Computed values

According to r2SCAN+rVV10, a neodymium oxychloride (001)/PbBi2S4(001) stack has a W_sep of 0.327 J/m^2, a closest atomic contact across the interface of 3.22 Å and an interface dipole Δ of 0.204 eV.
At the r2SCAN+rVV10 with HSE06 band edges level, neodymium scandate (001) deposited on silicon(100), lattice match 3 (remark: 4f levels left out) shows an Ev(film) - Ev(substrate) of -3.79 eV and an Ec(film) - Ec(substrate) of 1.21 eV.
According to r2SCAN+rVV10, nickel monoaluminide (110) deposited on potassium bromide (110) (rock salt type) (remark: this method failed a lab check: a work of adhesion's change between two substrates) has a W_sep of 0.330 J/m^2, a min(W_sep, 2γ_metal) of 0.331 J/m^2 and an angle of contact of 147 deg.
At the r2SCAN+rVV10 level, calcium(111) deposited on scandium oxide (110) (bixbyite type) shows an interface spacing of 1.83 Å.
At the r2SCAN meta-GGA level, V3C (Cmcm) shows a G of 145 GPa and a Young's modulus E of 366 GPa.
According to r2SCAN+rVV10, a magnesium(10-10)/ferroelectric orthorhombic hafnium oxide (100) stack, lattice match 2 has a closest atomic contact across the interface of 1.98 Å and an interface dipole Δ of -0.117 eV.
At the r2SCAN+rVV10 level, a dysprosium dihydride (111)/ruthenium(0001) stack, lattice match 2 shows a W_sep of 2.98 J/m^2, a closest atomic contact across the interface of 1.76 Å and a work function difference (film minus the substrate) of -2.20 eV.
At the r2SCAN+rVV10 level, a dysprosium(0001)/dysprosium oxide (110) stack (remark: this method failed a lab check: work of separation) shows a W_sep of 1.91 J/m^2.